First-principles data

compound	symmetry	case	method	work function [eV]
Ag5Cu3	I4mm	(100) surface, 7.9 Å film	hybrid DFT (HSE06)	4.04
Sc5CoAg4	P4/mmm, no. 123	(110) slab, 6.9 Å film	DFT-PBEsol	3.56